Simulation summary

1. C12H12Br6N6Re (P-1): r2SCAN+rVV10 mean electron effective mass 21.00 m_e
2. SiPBr (Pmn2₁): r2SCAN+rVV10 mean electron effective mass 0.36 m_e
3. Ba2TiNbS6 (R-3m): r²SCAN mean electron effective mass 0.54 m_e
4. Tl₂Hg₂PaI₆ (C2/m): r2SCAN+rVV10 mean electron effective mass 23.00 m_e
5. CuGa₂Te₃I (Cm): r2SCAN+rVV10 mean electron effective mass 0.33 m_e
6. Mn₂Nb₂O₇ (C2/m): r2SCAN+U mean electron effective mass 3.00 m_e
7. Fr₂NpS₃ (C2/c): r2SCAN+rVV10 mean electron effective mass 7.80 m_e
8. BaCo₂Sn₂O₇ (C2/m): r2SCAN+U mean electron effective mass 0.30 m_e